HSE06 ΔSCF on r2SCAN+rVV10 geometries predicts that a surface Zn atom (bonded to 3 O, and to N of the adsorbate; 1.5 Å below the adsorbate-free surface's top heavy atom) beside intact adsorbed SiMe3(NMe2) on clean amorphous InGaZnO4 surface (adsorbed at a surface density of 0.86 × 10¹⁴ per cm²) (remark: its lab check passed, but had no case like this; one small patch, and a learned potential made the glass; its calibration, in a metal, may not carry over) has a Zn 2p3/2 binding energy (referenced to the vacuum level of the adsorbate-free surface, calibrated to one measured line) of 1027.48 eV.
PBEsol ΔSCF on r2SCAN+rVV10 geometries predicts that a surface Zn atom (bonded to 3 O, and to N of the adsorbate; 1.2 Å below the adsorbate-free surface's top heavy atom) beside the adsorbed product of the step O-H* + Sn(NMe2)4 → O-Sn(NMe2)3* + HNMe2 on hydroxylated (0001) slab of wurtzite ZnO (bridging OH: 5.6 nm⁻²) (adsorbed at a surface density of 0.92 × 10¹⁴ per cm²) (remark: its lab check passed, but had no case like this; the slab has an unscreened polarization field; the slab's own field lowers the top's lines by roughly 0.2 eV against the substrate's; its calibration, in a metal, may not carry over; the product may have lower forms) has a Zn 2p3/2 binding energy (referenced to the vacuum level of the adsorbate-free surface, calibrated to one measured line) of 1024.20 eV.